Simulation summary

r2SCAN+U gives CsFeF3 in C2/c an rms displacement of F along the a axis at 298 K of 0.118 Å, a √⟨u_b²⟩ of F at 298 K of 0.119 Å and a root-mean-square displacement of fluorine along the c axis at 298 K of 0.117 Å.

r2SCAN+U predicts that gamma-MnO(OH) in P21/c has a computed band gap of 1.77 eV.

r2SCAN+rVV10 predicts that SrCaMgSbAs in Cmc2_1 has a 1D u_rms(Sr) at 298 K of 0.115 Å, a 1D u_rms(Ca) at 298 K of 0.107 Å, a 1D u_rms(Mg) at 298 K of 0.104 Å, a 1D u_rms(Sb) at 298 K of 0.094 Å and a 1D u_rms(As) at 298 K of 0.105 Å.

r2SCAN meta-GGA predicts that Ta2O5 in C2/m has a pressure shift rate of the highest-frequency vibrational mode of 6.9 cm-1/GPa, a Grüneisen parameter of the highest-frequency mode of 1.72 and a bulk modulus B of 214 GPa.

r2SCAN meta-GGA gives hexagonal YPO4 (at 300 K) a frequency below which phonons contribute 50% of κL of 70 cm-1 and a frequency below which phonons contribute 90% of κL of 211 cm-1.

r2SCAN+rVV10 gives Rb6OBr4 in R-3c an average on-site force constant of Rb of 35 N/m, an average on-site force constant of O of 64 N/m and an average on-site force constant of Br of 28 N/m.

r2SCAN+U predicts that Ag2NiO2 in R-3m has a shortest Ni–O distance of 2.02 Å and a shortest Ag–O distance of 2.42 Å.

r2SCAN meta-GGA gives melilite-type Dy2Be2GeO7 (at 300 K) a grain-interior phonon thermal conductivity parallel to a at 100 nm grain size of 3.1 W/mK, a b-axis κph within one 100 nm crystallite of 3.1 W/mK and a κL along c in a single 100 nm grain of 3.0 W/mK.

r2SCAN+SOC predicts that BaNiN3 in C2/m (remark: The undoped crystal's own electrons and holes change the coefficient by 10 μV/K or more up to 10¹⁹ per cm³ at 600 K and up to 10²⁰ at 900 K, and the second set's often at heavier doping and lower temperature too. Those values, of which some even have their sign reversed, hang on the gap, and on giving electrons and holes the same relaxation time. r2SCAN usually makes a gap too narrow. HSE06 gives these bands a gap of 1.66 eV; The holes are so heavy that they may hop rather than move in bands, which the calculation assumes) has a number density of carriers of each sign without doping at 300 K of 7.2e+15 cm^-3, a number density of carriers of each sign without doping at 600 K of 5.7e+18 cm^-3 and a number density of carriers of each sign without doping at 900 K of 5.9e+19 cm^-3.

r2SCAN meta-GGA predicts that ordered Hg0.5Zn0.5S in Pmc2_1 has a 1D u_rms(Hg) at 0 K of 0.045 Å, a 1D u_rms(Zn) at 0 K of 0.050 Å and a 1D u_rms(S) at 0 K of 0.052 Å.

r2SCAN meta-GGA predicts that LaRh2O6 in P-31m (at 600 K) has a percentage ratio of third-order to harmonic forces under classical thermal sampling of 22, a Γ_4ph as a percentage of Γ_total for heat-carrying phonons of 13 and a percentage contribution of tunneling to thermal conductivity of 12.

r2SCAN meta-GGA gives Cu7Ag in P4/mmm a 1D u_rms(Cu) at 0 K of 0.043 Å and a 1D u_rms(Ag) at 0 K of 0.038 Å.

r2SCAN and r2SCAN+rVV10 gives ordered Mg0.2Cd0.8Se in I-4 a static relative permittivity of 9.0.

r2SCAN meta-GGA gives LaIrIn5 in P4/mmm a mean linear CTE at 300 K of 12.6 ppm/°C, an average linear thermal expansion coefficient between 300 and 1000 K of 12.9 ppm/°C, a full-QHA average linear expansion coefficient α at 300 K of 13.6 ppm/°C, an electronic contribution to the thermal expansion coefficient of 0.1 ppm/°C, a thermodynamic Gruneisen parameter (300 K) of 1.71 and a rate of pressure rise with temperature at constant volume at 300 K of 2.9 MPa/K.

r2SCAN+rVV10 gives MgIn2Te4 in R-3m an isochoric specific heat capacity (298 K) of 0.221 J g⁻¹ K⁻¹.

r2SCAN+rVV10 gives InCl3 in C2/m (at 300 K) a frequency below which phonons contribute 50% of κL of 36 cm-1 and a frequency below which phonons contribute 90% of κL of 108 cm-1.